Computed values

HISS run on a regular Hf-O bond near the interface of amorphous HfO2 on monolayer WS2, 2.2 Å into the amorphous HfO2 from interface 1, total charge 0, reaction: Hf-O + HF → Hf-F + H-O (remark: one path at one site in one model; not checked against measurements) finished: ΔEFS vs. neutral site + HF(g) = -0.92 eV